Simulation summary

Compound, Symmetry, System, Theory, Remark, Result
Ba8PPt3, R-3m, -, "Meep, on r2SCAN+rVV10", -, photomask dense-line image contrast 96.3 %; mask-induced best-focus difference between two pitches 13.7 nm
CoLaSb2, P4/nmm, -, "Meep, on r2SCAN", -, photomask dense-line image contrast 94.3 %; mask-induced best-focus difference between two pitches 7.7 nm
RuTm, Pm-3m, -, r²SCAN, -, B_0 131 GPa
CoFe4Th, P-6m2, -, r²SCAN, -, G 61 GPa; E 160 GPa
In2LiRu, Fm-3m, (111) surface, PBEsol, -, work function φ 3.54 eV
LiN3Si2, Cmc21, -, "strained cells' levels (r2SCAN, without spin-orbit coupling)", -, valence-band deformation potential 3.0 eV
In8Te, I4/mmm, -, r²SCAN, -, average volume per atom 27.5 Å³ per atom
Cu2MgGeTe4, I-4, -, r2SCAN+rVV10, -, crystal density 5.44 g/cm3; decomposition energy ΔE_d (compound minus competing phases) 43 meV atom⁻¹; cohesive energy of the solid 3.32 eV per atom
BCsLi2S3, Pnma, (011) surface, r2SCAN+rVV10, -, ionization potential 4.79 eV
normal spinel magnesium aluminum oxide, -, -, HSE06, -, calculated smallest valence-to-conduction band separation at the same k-point 7.24 eV
CdO8Zn7, P3m1, -, r²SCAN, -, "lattice thermal conductivity along the most conductive direction at room temperature (BTE, r2SCAN) 16.34 W/m·K"
OSc5, C2/c, -, "r2SCAN, for the best-conducting or the mean polarisation", above a zero of ε1 at 0.60 eV that is too damped to count, lowest plasmon energy ħω_p (highest-conductivity or averaged polarization) 13.06 eV
Mg2PtSi2, C2/m, (112) surface, r²SCAN, -, surface energy 1.10 J/m^2
Cs2S4Zn3, Ibam, -, Boltzmann equation in the hybrid HSE06, -, "off-diagonal share of the lattice thermal conductivity at room temperature in an HSE06 BTE calculation 12.23 %; κ_L anisotropy (max/min) at room temperature from the HSE06 phonon BTE 2.20; lattice thermal conductivity along the least conductive direction at room temperature (BTE, HSE06) 0.76 W/m·K; average phonon linewidth-to-frequency ratio at room temperature from the Boltzmann transport equation with HSE06 3.10 %; average lattice thermal conductivity at room temperature (HSE06) 1.29 W/m·K"
Ir2Rh7, P-31m, (0001) surface, r2SCAN+rVV10, -, work function φ 5.17 eV
AuO6Sm3, P-1, -, HSE06, 4f levels left out, calculated band gap 3.47 eV
AlCo2Sc2, Immm, (011) surface, r²SCAN, -, surface energy 1.83 J/m^2
Ge3Ta5, I4/mcm, -, r²SCAN, -, enthalpy of formation -0.42 eV per atom
Ba3O9Ru2, C2/c, -, r2SCAN+U, -, magnetization M 0.00 μB/atom
In4AsP3, Amm2, (124) surface, r²SCAN, -, surface energy 0.68 J/m^2
La2OSn, P4/nmm, -, HSE06, -, magnetization M 0.00 μB/atom
TlGaSe2, I4/mcm, -, HSE06, -, calculated smallest valence-to-conduction band separation at the same k-point 0.93 eV
STe4Zn5, Imm2, -, phonons at Γ and the response to a field (r2SCAN+rVV10), -, static dielectric constant used in AMSET 10.3; effective polar-optical-phonon (POP) energy 29 meV
hexagonal lanthanum oxysulphide, -, -, r²SCAN, without LO-TO splitting, highest Γ-point phonon frequency 409 1/cm